Calculated properties

KRbNaBiF$_6$ in F-43m, cubic was studied in DFT-PBEsol, where its hole effective mass (harmonic mean over directions) equals 5.146 m_0.
Ge$_4$As$_3$PSe$_4$ in P1, triclinic was studied in DFT-r2SCAN, where its hole effective mass (harmonic mean over directions) equals 0.470 m_0.
Within r2SCAN+D3(BJ), RbSrH2F in P4/mmm, #123 is found to have a hole effective mass (harmonic mean over directions) of 0.858 m_0.
Within PBEsol+D3, Sr$_3$Ca$_3$Ga$_4$As$_8$ in C2, monoclinic is found to have a hole effective mass (harmonic mean over directions) of 0.200 m_0.
ZnHfS2O in Cc was studied in r2SCAN+D3(BJ)-ATM, where its hole effective mass (harmonic mean over directions) equals 0.580 m_0 and its maximum zone-centre vibrational frequency of the computational cell equals 677.6 cm-1.
K2Mg2PBi in P4mm was studied in DFT-PBEsol (remark: doubtful), where its hole effective mass (harmonic mean over directions) equals 0.488 m_0.
Cs$_2$SnBr$_3$ClI$_2$ in Fmm2, orthorhombic was studied in DFT-r2SCAN (remark: doubtful), where its hole effective mass (harmonic mean over directions) equals 1.022 m_0.
LiCa$_2$PO in P4/mmm, tetragonal was studied in DFT-PBEsol, where its hole effective mass (harmonic mean over directions) equals 0.163 m_0, its G$_{Hill}$ equals 56.98 GPa, its isotropic Young's modulus in the Voigt–Reuss–Hill (VRH) scheme equals 135.2 GPa, its elastic constant C$_{11}$ equals 165.0 GPa and its elastic constant C$_{12}$ equals 35.89 GPa.